First-principles data

At the DFT-r2SCAN level, MgNiAs (Pnma) shows a cell volume per atom of 15 Å^3/atom.
According to DFT-HSE06, KSb(BO3)2 (R-3) has a computed minimum direct energy gap of 6.00 eV.
At the DFT-HSE06 level, AcSBr (R-3m) shows a computed minimum direct energy gap of 4.26 eV.
At the RPBE level, the (0001) surface of Pd2PtSn3 (P63/mmc) shows a ΔE_CH$_{3}$* (RPBE) of 0.51 eV, a ΔE_C (RPBE) of 2.96 eV and a RPBE adsorption energy of C relative to that of CH$_{3}$ of 2.45 eV.